Simulation summary

hydroxylated (-111) surface of monoclinic ZrO2 with 4.5 bridging OH groups per nm², O atom (in C2F3O2; bonded to C; accepting 2 H bonds from O) of reacted CF3COOH (split into C2F3O2 (on Zr) and H (on O)), at a coverage of 0.75/nm²
functional: r²SCAN+rVV10
remark: other products may be lower
bond length O-C: 1.23 Å
shortest hydrogen-bond length from H to its acceptor (accepted from O): 1.79 Å
height above the adsorbate-free surface's top heavy atom: 1.5 Å

NH2 adsorption on Ge(100)-2×1 with a single Cl on each atom of every dimer, molecular adsorbate, areal density 0.78 nm⁻²
functional: HSE06-D3//r²SCAN+rVV10
remark: not checked against measurements; at best metastable, as a reacted form is lower in r2SCAN+rVV10; a bond of the surface opens
adsorption energy (negative if bound): -1.60 eV

lone Cu adatom on Mo(110) with Cu substituting for one in four surface-layer atoms
functional: DFT-PBEsol
remark: the same calculation in r2SCAN+rVV10 missed its lab check on metal adatoms; the added element's arrangement is assumed
adsorption energy from the free atom (negative if bound): -3.778 eV

β-silicon nitride [P63/m, #176], Zr atom occupying a Si lattice site, charge -1, spin 1/2, about Cs symmetry, nucleus: Si with 4 N at 1.72 to 1.76 Å, 3.58 Å from the atom with the most spin, mean of 2 alike
functional: r²SCAN on HSE06 geometries
net spin on the atom (in its Voronoi cell): 0.004 electrons

amorphous indium zinc oxide with an atomic In:Zn ratio of 2:1, O atom (bonded to 1 In and 3 Zn; 2.97 Å from the defect) at an O vacancy holding one H (charge +1; as H on metal; the missing O was bonded to 2 In and 2 Zn; nearest metals In at 2.1 Å, Zn at 2.2 Å, Zn at 2.6 Å, In at 2.6 Å and Zn at 3.3 Å)
functional: LAK on r²SCAN geometries
remark: such values missed their lab check; a learned potential made the glass
quadrupole coupling C_Q of ¹⁷O: 0.75 MHz

AlH(EtCp) adsorbed on Al-terminated RuAl(100)
functional: optB88-vdW//rev-vdW-DF2
remark: the same calculation in rev-vdW-DF2 missed its lab check
formation energy (against Al(s), CH4(g) and H2(g)): 5.86 eV

wurtzite Al0.67Sc0.33N with Lu on 12.5% of the cation sites, stress-free, one quasi-random Al26Sc16Lu6N48 cell
functional: DFT-HSE06
remark: the same calculation in r2SCAN+rVV10 missed its lab check
electromechanical coupling kt²: 28.0 %

a-In–Ga–Zn–O with cation ratio In:Ga:Zn = 2:2:1, O atom (of a hydroxyl; neighbours Ga at 1.94 Å (which has 4 O), In at 2.23 Å (6 O), In at 2.36 Å (6 O); H at 0.984 Å; 0.98 Å from the defect) at interstitial H (charge -1; as a hydroxyl; nearest metals Ga at 2.6 Å, In at 2.6 Å, Ga at 2.6 Å, In at 2.7 Å and Ga at 3.1 Å)
functional: DFT-r2SCAN
remark: such values missed their lab check; a learned potential made the glass; it may ionize in a larger cell; metals trap two of the electrons, and in HSE06 such forms are almost never as stable as charge +1
quadrupole coupling C_Q of ¹⁷O: -5.21 MHz
field-gradient asymmetry η: 0.35

Bi_O in free-standing monolayer BiOCl
functional: r²SCAN+rVV10 with spin–orbit coupling
remark: the same atoms are lower as another defect; such values missed their lab check
transition level above valence band (+1/-1): 1.80 eV
transition level below conduction band (+1/-1): 1.05 eV
transition level relative to the vacuum level (+1/-1): -5.94 eV

P42/nmc-phase Hf0.5Zr0.5O2 with 6.25% La and 6.25% Ga cation substitution, compensated by vacancies on 3.12% of the O sites, no applied stress, one SQS realization with cell contents Hf14Zr14La2Ga2O62
functional: DFT-HSE06
remark: not checked against measurements; the tetragonal cell is distorted, and is tetragonal only on average; the cell is held, and may deform if free
mean optical permittivity: 4.47

formation of the CO⁺/CuCl⁻ ion pair in electron collisions with free CuCl(CO) molecules
functional: CCSD(T)//ωB97X-D3(BJ)
remark: not checked against measurements
thermochemical threshold energy at 0 K: 14.56 eV

amorphous indium gallium oxide with an atomic In:Ga ratio of 3:1, O atom (bonded to 4 In; 3.29 Å from the defect) at interstitial H (charge +1; as a hydroxyl; nearest metals In at 2.5 Å, In at 2.6 Å, In at 2.8 Å, In at 2.9 Å and In at 2.9 Å)
functional: LAK on r²SCAN geometries
remark: such values missed their lab check; a learned potential made the glass
quadrupole coupling C_Q of ¹⁷O: 3.05 MHz

lone aluminum adatom on suspended monolayer 1H-MoSe2 with one oxygen dopant replacing an Se atom of the upper face, adsorbed from above
functional: r²SCAN+rVV10
remark: this method missed its lab check
height above the sheet's mid-plane: 2.83 Å

wurtzite Al0.67Sc0.33N doped with Ca on 6.25% of cation sites and charge-compensated by vacancies on 2.08% of the N sites, no applied stress, one SQS realization with cell contents Al29Sc16Ca3N47
functional: r²SCAN+rVV10
remark: not checked against measurements
lattice constant a: 3.316 Å
lattice constant c: 4.969 Å

monoclinic P21/c ZrO2 doped with 6.25% Si on the cation sites, Zr30Si2O64 SQS supercell, one configuration, matched to the polar phase's (001) plane at 0% biaxial strain, own lowest-energy orientation
functional: DFT-r2SCAN
remark: not checked against measurements
mean static permittivity (at fixed strain): 19.8
static permittivity normal to the film (at fixed strain, with its long axis along the film's normal and its twofold axis in the film's plane): 17.5
mean optical permittivity: 4.72
lowest principal static permittivity (at fixed strain): 17.1
middle principal static permittivity (at fixed strain): 19.0
highest principal static permittivity (at fixed strain): 23.2

a (111) superlattice of perovskite SrTiO3 and LaScO3, 2 and 2 cation planes in turn, stress-free, space group P1, pseudocubic axes a ≤ b ≤ c
functional: DFT-PBEsol
remark: not checked against measurements; omits the quantum motion that keeps real SrTiO3 non-polar
mean polar displacement of Ti along a: 0.037 Å
mean polar displacement of Ti along b: 0.059 Å
mean polar displacement of Ti along c: 0.013 Å

amorphous In-Zn oxide (In:Zn = 1:5), Zn atom (bonded to 4 O; 3.83 Å from the defect) at an O vacancy (charge 0; the missing O was bonded to 4 Zn; nearest metals Zn at 1.4 Å, Zn at 1.7 Å, Zn at 2.1 Å, Zn at 2.5 Å and Zn at 3.6 Å)
functional: DFT-r2SCAN
remark: such values missed their lab check; a learned potential made the glass; the sign means little, as η is near 1
quadrupole coupling C_Q of ⁶⁷Zn: 20.3 MHz
field-gradient asymmetry η: 0.90

isolated neutral Al–K diatomic system, lowest electronic state found, head-on collision, vs. center-of-mass energy
functional: scalar-relativistic MP2
remark: not checked against measurements
distance of closest approach (at 1 eV): 2.322 Å
distance of closest approach (at 3 eV): 1.990 Å
distance of closest approach (at 10 eV): 1.578 Å
distance of closest approach (at 30 eV): 1.258 Å
distance of closest approach (at 100 eV): 0.938 Å
distance of closest approach (at 300 eV): 0.643 Å

Gd–Ti co-doped polar o-phase Hf0.5Zr0.5O2 (Pca2_1) with Gd on 6.25% and Ti on 3.12% of cation sites, compensated by vacancies on 1.56% of O sites, no applied stress, one SQS realization with cell contents Zr15Hf14Gd2TiO63
functional: r²SCAN+rVV10
mean Bader charge of Gd: 2.21 e
mean Bader charge of Hf: 2.73 e
mean Bader charge of Zr: 2.69 e
mean Bader charge of Ti: 2.32 e
mean Bader charge of O: -1.35 e

gaseous [AlMe2Cl]2, name: chlorodimethylaluminium dimer
functional: r²SCAN-D4//ωB97X-D3(BJ)
remark: not checked against measurements
adiabatic electron affinity (the anion is rearranged): 0.72 eV
anion vertical detachment energy (the anion is rearranged): 3.23 eV

a-In–Ga–Zn–O with cation ratio In:Ga:Zn = 1:3:2, In atom (neighbours O at 2.12, 2.12, 2.15, 2.18 and 2.20 Å; nearest metal Ga at 2.97 Å; 3.4 Å from the defect) at an O vacancy holding two H (charge +1; as two H on metals; the missing O was bonded to 1 In, 1 Ga and 2 Zn; nearest metals Ga at 1.7 Å, Zn at 1.9 Å, Zn at 2.3 Å, In at 2.8 Å and Zn at 3.5 Å)
functional: LAK on r²SCAN geometries
remark: a learned potential made the glass; this form is never the stable one in HSE06
net s spin on the atom (in its PAW sphere): -0.001 electrons
net p spin on the atom (in its PAW sphere): 0.000 electrons
net d spin on the atom (in its PAW sphere): 0.001 electrons

pristine W(110), reaction BuCCH → C6H9* + H* (by C-H scission; BuCCH = 1-hexyne), 1.13 nm² slab cell, gas phase at 10 Pa
functional: transition-state theory on optB88-vdW//r²SCAN+rVV10
remark: r2SCAN+rVV10 missed its lab check on sticking probabilities
Arrhenius activation energy of the reaction from the adsorbed state (250 °C): 1.04 eV
log10 of the rate constant of the reaction from the adsorbed state in s⁻¹ (250 °C): 3.6
log10 of the reverse rate constant in s⁻¹ (250 °C): 3.0
log10 of the reaction probability per collision (250 °C): 0.0

InGaZnO4 (IGZO) [P2/m, #10], Ag atom occupying a Ga lattice site, Ga and Zn ordered in rows, charge -1, spin 1/2, about Cs symmetry, nucleus: O with 1 Ga at 1.90 Å, 2 Zn at 2.02 Å and 1 Ag at 2.15 Å, 2.15 Å from the atom with the most spin
functional: PBEsol on HSE06 geometries
isotropic ¹⁷O hyperfine coupling a: -38.2 MHz
axial ¹⁷O hyperfine coupling b (A∥ = a + 2b): -26.7 MHz
net spin on the atom (in its Voronoi cell): 0.166 electrons

gaseous IrO2(OH)2, name: dihydroxodioxoiridium
functional: ωB97X-D3(BJ)
shortest Ir-O distance (center to ligand): 1.702 Å
longest Ir-O distance (center to ligand): 1.907 Å
smallest O-Ir-O angle: 79 degrees
largest O-Ir-O angle: 116 degrees